## Σ5 (210)[001] symmetric tilt GB in CsCl-type NiAl with Ti on Ni sites, 1.36 solute atoms/nm²
RPBE results
remark: not checked against measurements
segregation energy from the same sort of site in bulk NiAl (negative if bound) at the most stable site: -0.92 eV